BaCaBi [I4/mmm], pair: Ba Ca by PET-MAD, in a cluster expansion on structures that the potential relaxed and DFT didn't → disordering temperature from a cluster expansion fitted to a machine-learning potential 3140 K, cluster-expansion antisite content at 1000 K based on a machine-learning force field 0.6 %, ordering energy from an MLIP-based cluster expansion 119 meV atom⁻¹
ZrNbC₂ [R-3m], pair: Nb Zr by PET-MAD, in a cluster expansion on structures that the potential relaxed and DFT didn't → disordering temperature from a cluster expansion fitted to a machine-learning potential 230 K, onset temperature of the fully disordered phase (ML-potential cluster expansion) 230 K, cluster-expansion antisite content at 1000 K based on a machine-learning force field 50 %, ordering energy from an MLIP-based cluster expansion 9 meV atom⁻¹